{"compound": "amorphous oxide of In and Ga in the atomic ratio 1:2", "system": "O atom (bonded to 3 Ga at 1.86 to 2.06 Å), non-defective cell, melt-quench realization 7", "method": "HSE06 on r²SCAN geometries", "remark": "such values missed their lab check; a learned potential made the glass; the sign means little, as η is near 1", "¹⁷O quadrupole coupling constant (C_Q) [MHz]": 4.64}
{"compound": "amorphous oxide of In and Ga in the atomic ratio 1:1", "system": "O atom (bonded to 1 In and 2 Ga; 3.63 Å from the defect) at an O vacancy (charge 0; the missing O was bonded to 1 In and 2 Ga; nearest metals Ga at 1.4 Å, In at 1.9 Å, Ga at 2.2 Å, In at 3.6 Å and Ga at 3.7 Å)", "method": "r2SCAN meta-GGA", "remark": "such values missed their lab check; a learned potential made the glass", "¹⁷O quadrupole coupling constant (C_Q) [MHz]": 4.47, "electric field gradient asymmetry parameter": 0.51}